Sc8GeSe4S3 (R-3m) by r2SCAN => bulk modulus K 91 GPa
Pt5AuZn2 (Pbam) by r2SCAN => abs. cross section per particle volume (small sphere in water, 400–700 nm) 14 μm²/μm³, abs. cross section per particle volume (small sphere in water, 700–1350 nm) 4.6 μm²/μm³